Computed values

According to r2SCAN+rVV10, a supported Zn_3 cluster on bare ZrN(100) (lowest form found, unreacted with the surface) (remark: this method missed its lab check) has a binding energy per atom against isolated adatoms (positive if bound) of 0.19 eV, an energy per atom relative to the bulk metal of 0.56 eV and a binding energy per atom against free atoms (positive if bound) of 1.12 eV.

According to r2SCAN+rVV10, a 6-atom Au cluster on TiN(111), with a full layer of F in the places of the next N (lowest form found, unreacted with the surface) (remark: this method missed its lab check; the intact adatom is only metastable; a larger cell may hold a lower, longer shape; an idealized termination) has a binding energy per atom against isolated adatoms (positive if bound) of 1.80 eV and an energy to detach one atom as an isolated adatom of 3.00 eV.

According to HSE06+D3(BJ)//r2SCAN+rVV10, a 4-atom Ti nanocluster on the (101) face of α-cristobalite SiO2 carrying 2.4 Me3SiO groups/nm² and 2.4 OH groups/nm² (lowest form found, unreacted with the surface) (remark: the same calculation in r2SCAN+rVV10 missed its lab check; may include a change of the surface itself; an atom lies within the surface; a lower flat form between the capping groups may have been missed; a much lower form may have been missed; rests on an intact structure that is metastable against reacting with the surface; the flat form may be barely stable, or a saddle) has a binding energy per atom against isolated adatoms (positive if bound) of 1.57 eV, a binding energy per atom against free atoms (positive if bound) of 2.16 eV and an energy to split into adsorbed clusters of 2 and 2 atoms of 1.45 eV.

At the PBEsol level, Zn_2 on Ru(0001)-(2×2)-O (0.25 ML, hcp sites) (lowest form found, unreacted with the surface) (remark: the same calculation in r2SCAN+rVV10 missed its lab check) shows a binding energy per atom against isolated adatoms (positive if bound) of 0.15 eV, an energy to detach one atom as an isolated adatom of 0.29 eV, an energy per atom relative to the bulk metal of 0.01 eV and a binding energy per atom against free atoms (positive if bound) of 1.57 eV.

At the PBEsol level, a supported Mn_2 cluster on bare TaC(100) (lowest form found, unreacted with the surface) (remark: the same calculation in r2SCAN+rVV10 missed its lab check) shows a binding energy per atom against isolated adatoms (positive if bound) of 0.56 eV, an energy to detach one atom as an isolated adatom of 1.12 eV and a binding energy per atom against free atoms (positive if bound) of 3.16 eV.

According to r2SCAN+rVV10, a 4-atom Ni cluster on bare TiC(100) (lowest form found, unreacted with the surface) (remark: this method missed its lab check) has a binding energy per atom against isolated adatoms (positive if bound) of 0.69 eV, an energy to detach one atom as an isolated adatom of 1.39 eV, an energy per atom relative to the bulk metal of 0.90 eV, a binding energy per atom against free atoms (positive if bound) of 3.95 eV and an energy to split into adsorbed clusters of 2 and 2 atoms of 1.53 eV.

At the rev-vdW-DF2 level, Zn_3 on graphene (lowest form found, unreacted with the surface) (remark: the same calculation in r2SCAN+rVV10 missed its lab check) shows a binding energy per atom against isolated adatoms (positive if bound) of 0.06 eV, an energy to detach one atom as an isolated adatom of 0.16 eV, an energy per atom relative to the bulk metal of 0.91 eV and a binding energy per atom against free atoms (positive if bound) of 0.19 eV.

At the r2SCAN+rVV10 level, a 4-atom Ti cluster on bare β-Mo2N(001) (lowest form found, unreacted with the surface) (remark: this method missed its lab check; rests on an intact structure that is metastable against reacting with the surface; the slab's magnetism may be an artefact) shows a binding energy per atom against isolated adatoms (positive if bound) of 0.56 eV and an energy to detach one atom as an isolated adatom of 1.05 eV.

At the r2SCAN+rVV10 level, a supported Sn_6 cluster on bare GaAs(110) (lowest form found, unreacted with the surface) (remark: this method missed its lab check; the flat form isn't level) shows a binding energy per atom against isolated adatoms (positive if bound) of 0.53 eV, an energy to detach one atom as an isolated adatom of 0.86 eV, a binding energy per atom against free atoms (positive if bound) of 3.19 eV, an energy to split into adsorbed clusters of 4 and 2 atoms of 1.19 eV and an energy to split into adsorbed clusters of 3 and 3 atoms of 1.43 eV.

According to r2SCAN+rVV10, a 6-atom In cluster on hydroxylated monoclinic HfO2(-111), with 2.3 terminal OH and 2.3 bridging OH per nm² (lowest form found, unreacted with the surface) (remark: this method missed its lab check) has a binding energy per atom against isolated adatoms (positive if bound) of 0.38 eV, an energy to detach one atom as an isolated adatom of 0.54 eV, a binding energy per atom against free atoms (positive if bound) of 2.00 eV, an energy to split into adsorbed clusters of 4 and 2 atoms of 1.06 eV and an energy to split into adsorbed clusters of 3 and 3 atoms of 1.02 eV.

At the RPBE level, Mg2 cluster on Ag(111) (lowest form found, unreacted with the surface) (remark: the same calculation in r2SCAN+rVV10 missed its lab check) shows a binding energy per atom against isolated adatoms (positive if bound) of 0.07 eV, an energy to detach one atom as an isolated adatom of 0.13 eV, an energy per atom relative to the bulk metal of 0.37 eV and a binding energy per atom against free atoms (positive if bound) of 0.96 eV.

At the rev-vdW-DF2 level, a 4-atom Zn cluster on 4H-SiC(0001), with one H on each top Si atom (lowest form found, unreacted with the surface) (remark: the same calculation in r2SCAN+rVV10 missed its lab check; a larger cell may hold a lower, longer shape) shows a binding energy per atom against isolated adatoms (positive if bound) of 0.15 eV, an energy to detach one atom as an isolated adatom of 0.37 eV, an energy per atom relative to the bulk metal of 0.86 eV, a binding energy per atom against free atoms (positive if bound) of 0.25 eV and an energy to split into adsorbed clusters of 2 and 2 atoms of 0.52 eV.

At the HSE06+D3(BJ)//r2SCAN+rVV10 level, a 2-atom Ir cluster on Si(100)-(2×1), with one Cl on each dimer atom (lowest form found, including any reaction with the surface) (remark: the same calculation in r2SCAN+rVV10 missed its lab check; an atom lies within the surface; the lowest form lies wholly beneath the top layer; it reacts with the surface, and a lower structure may well be missing) shows a binding energy per atom against isolated adatoms (positive if bound) of 0.82 eV.

According to PBEsol, Mo_4 on clean β-Si3N4(0001) (lowest form found, unreacted with the surface) (remark: the same calculation in r2SCAN+rVV10 missed its lab check; an atom lies within the surface; the intact adatom is only metastable; the surface is metastable, as it has a lower form) has a binding energy per atom against isolated adatoms (positive if bound) of 0.18 eV.

According to PBEsol, a 3-atom tantalum cluster supported on monolayer SnS2 in the 1T phase (lowest form found, including any reaction with the surface) (remark: the same calculation in r2SCAN+rVV10 missed its lab check; it reacts with the surface, and a lower structure may well be missing) has a binding energy per atom against isolated adatoms (positive if bound) of 1.27 eV, an energy per atom relative to the bulk metal of -0.24 eV and a binding energy per atom against free atoms (positive if bound) of 9.18 eV.

According to RPBE, a 4-atom Nb cluster on Co(0001) (lowest form found, unreacted with the surface) (remark: the same calculation in r2SCAN+rVV10 missed its lab check) has a binding energy per atom against isolated adatoms (positive if bound) of 0.21 eV, an energy to detach one atom as an isolated adatom of 0.43 eV, an energy per atom relative to the bulk metal of 0.93 eV, a binding energy per atom against free atoms (positive if bound) of 5.46 eV and an energy to split into adsorbed clusters of 2 and 2 atoms of 0.95 eV.

According to PBEsol, a Pd cluster with 3 atoms on θ-TaN(0001), the next N sites being fully occupied by NH (lowest form found, unreacted with the surface) (remark: the same calculation in r2SCAN+rVV10 missed its lab check; an idealized termination) has a binding energy per atom against isolated adatoms (positive if bound) of 0.77 eV, an energy per atom relative to the bulk metal of 2.37 eV and a binding energy per atom against free atoms (positive if bound) of 2.08 eV.

At the r2SCAN+rVV10 level, a 5-atom nickel cluster supported on monolayer PtSe2 in the 1T phase (lowest form found, unreacted with the surface) (remark: this method missed its lab check; rests on an intact structure that is metastable against reacting with the surface; the flat form isn't level) shows a binding energy per atom against isolated adatoms (positive if bound) of 0.35 eV, an energy to detach one atom as an isolated adatom of 0.46 eV, an energy per atom relative to the bulk metal of 1.79 eV, a binding energy per atom against free atoms (positive if bound) of 3.06 eV and an energy to split into adsorbed clusters of 3 and 2 atoms of 1.10 eV.

At the PBEsol level, Rh_2/H:Ge(100)-(2×1), each dimer atom singly H-capped (lowest form found, including any reaction with the surface) (remark: the same calculation in r2SCAN+rVV10 missed its lab check; an atom lies within the surface; the lowest form lies wholly beneath the top layer; it reacts with the surface, and a lower structure may well be missing) shows a binding energy per atom against isolated adatoms (positive if bound) of 0.76 eV and an energy per atom relative to the bulk metal of 0.67 eV.

According to PBEsol, Mn3 cluster on Pt(111) (lowest form found, unreacted with the surface) (remark: the same calculation in r2SCAN+rVV10 missed its lab check) has a binding energy per atom against isolated adatoms (positive if bound) of 0.00 eV, an energy to detach one atom as an isolated adatom of 0.08 eV and a binding energy per atom against free atoms (positive if bound) of 4.36 eV.

According to r2SCAN+rVV10, a cluster of 3 aluminum atoms on the otherwise adsorbate-free (110) face of rutile TiO2 (lowest form found, unreacted with the surface) (remark: this method missed its lab check; an atom lies within the surface; the lowest form lies wholly beneath the top layer; the intact adatom is only metastable; depends on the slab's thickness) has a binding energy per atom against isolated adatoms (positive if bound) of -0.27 eV and an energy to detach one atom as an isolated adatom of -0.72 eV.